{"formula": "CaCoNiSi₂", "sg": "I-4m2", "case": "(100)-oriented surface, slab thickness = 3.9 Å", "xc": "rMS-RPBEl", "remark": "doubtful", "density of states N(E) averaged over approximately E_F ± 0.2 eV [states/eV per atom]": 0.642}